Within rSCAN, In2ScSbSe3Te3 (Imm2) is found to have a density of states within about 0.4 eV of the Fermi level of 0.395 states/eV per atom.
A neutral Hf-on-Ti antisite in HfTiS4 (Pc) (supercell of 24 atoms) was studied in HSE06 hybrid DFT, where its calculated widest gap near the Fermi level equals 1.427 eV and its calculated gap between filled and empty levels equals 1.427 eV.
Within DFT (PBE), WGeSi (Cmcm) is found to have a density of states within about 0.4 eV of the Fermi level of 0.200 states/eV per atom.
As measured, bulk As2S3 (monoclinic, P21/c) has a band gap of 2.5 eV. Within r2SCAN+D3(BJ), an ultrathin sheet of orpiment (As2S3) (2 monolayers) is found to have a calculated band gap of 2.4 eV.
As measured, MgSnO3 (phase not stated) has an optical gap of 3.38 eV (film, direct allowed, spray-deposited from 1:1 Mg:Sn solution, annealed at 500 C, Tauc plot). Within DFT (PBE), ilmenite MgSnO3 is found to have a calculated band gap of 2.6 eV.
C15 HfZn2 (Fd-3m) was studied in DFT (PBE) (remark: doubtful), where its density of states within about 0.4 eV of the Fermi level equals 0.910 states/eV per atom.
Within DFT (PBEsol), substitutional Cl on the O site in CdZnO2 (R-3m) (with 7.14% chlorine) is found to have a density of states within about 0.4 eV of the Fermi level of 0.041 states/eV per atom.
Within DFT (PBE), a (010)-oriented Ti2HfCN2 surface (Imm2) (film 8.7 angstroms in thickness) is found to have a density of states within about 0.2 eV of the Fermi level of 0.279 states/eV per atom.
A slab cut parallel to the (110) plane of AuIn (around 8 Å in thickness) was studied in DFT (PBE), where its work function equals 4.3 eV.
Within r2SCAN meta-GGA, a neutral vacancy on the Sn sublattice in Cu3Sn (P6_3/mmc) (supercell of 24 atoms, under copper-rich conditions) is found to have a formation energy of 1.7 eV.
Sc2Al3InN6 (P1) was studied in MACE-MPA-0 (machine-learned potential), where its formation energy equals -1.2 eV per atom.
Within DFT-LDA, Mg5Zn3Se6Te2 (P1) is found to have a formation energy of -0.9 eV per atom.
a (001)-oriented wolframite InTaO4 surface (P2/c) (film 10.4 angstroms in thickness) was studied in r2SCAN meta-GGA, where its mean distance to the nearest neighbour equals 1.937 Å, its distance between the film's outermost nuclei equals 9.470 Å and its shortest distance between two atoms equals 1.818 Å.
Within DFT (PBE), a (110)-oriented TiRu2Al surface (P4/mmm) (film 4.3 angstroms in thickness) (remark: doubtful) is found to have a density of states within about 0.2 eV of the Fermi level of 1.243 states/eV per atom.
Within DFT (PBEsol), a (11-20)-oriented NiCuAl3 surface (P3m1) (film 6.1 angstroms in thickness) is found to have a mean distance to the nearest neighbour of 2.411 Å, a distance between the film's outermost nuclei of 4.198 Å and a shortest distance between two atoms of 2.347 Å.
CsRbH2 (P4/mmm) was studied in PBE+D3, where its volume equals 30 Å³ per atom.
A neutral Pb vacancy (site 2 of 2) in Pb2MoWO8 (I-4) (24-atom cell) was studied in r2SCAN meta-GGA, where its mean outward shift of the defect site's first shell of neighbours equals 0.256 Å and its largest shift of a host atom equals 0.823 Å.
As measured, HfO2 (phase not stated) has a density of 10.01 g/cm³. anatase HfO2 was studied in DFT (PBE), where its lattice constant a equals 4.006 Å, its lattice constant c equals 10.61 Å, its density equals 8.212 g/cm³, its mean distance to the nearest neighbour equals 2.067 Å and its shortest distance between two atoms equals 2.067 Å.
Within EAM (force field), AgPb (Pm-3m) is found to have an energy of mixing from Pb and Ag in the Im-3m structure of 29.42 meV/atom.
Within DFT (PBE), a (010)-oriented Ni2GeSi surface (P2_1/m) (film 3.4 angstroms in thickness) (remark: doubtful) is found to have a density of states within about 0.2 eV of the Fermi level of 0.323 states/eV per atom.
A neutral S vacancy (site 6 of 8) in NbWMo2S8 (P1) (24-atom cell, from the pure elements) was studied in r2SCAN+D3(BJ), where its formation energy equals 3.2 eV.
Within r2SCAN+rVV10, the (001) surface of CuS2 (Pa-3) (8.6 Å film) is found to have a density of states within about 0.2 eV of the Fermi level of 0.557 states/eV per atom.
When bulk Te (P3121) is measured, the band gap is 0.33 eV (298 K). Within HSEsol, a (0001)-oriented t-Te surface (film 6.0 angstroms in thickness) is found to have a calculated band gap of 0.7 eV.
Within DFT (PBEsol), an ultrathin sheet of GeCrTe3 is found to have an electron affinity of 4.7 eV.